Simulation summary

compound, symmetry, system, functional, remark, ¹⁴N isotropic hyperfine coupling constant [MHz], b(¹⁴N) in A∥ = a + 2b [MHz], quadrupolar coupling constant C_Q for nitrogen-14 [MHz], N↑ − N↓ in the atom's Voronoi cell [electrons]
wurtzite gallium mononitride, P63mc, "B–vacancy complex (B(Ga)–V(Ga)), charge -1, spin 1, about C1 symmetry, nucleus: N with 3 Ga at 1.92 to 1.93 Å, 3.63 Å from the atom with the most spin", DD-PBE0 on HSE06 geometries, -, 17.0, 18.5, 3.80, 0.804
beta-trisilicon tetranitride, P63/m, "B–vacancy complex (B(Si)–V(N)), charge -1, spin 1/2, on the N site with 3 Si at a mean 1.73 Å, about Cs symmetry, nucleus: N with 3 Si at 1.73 to 1.74 Å, 4.3 Å from the atom with the most spin, mean of 2 alike", DD-PBE0 on HSE06 geometries, this charge is never the stable one, 4.07, 0.18, -2.35, 0.005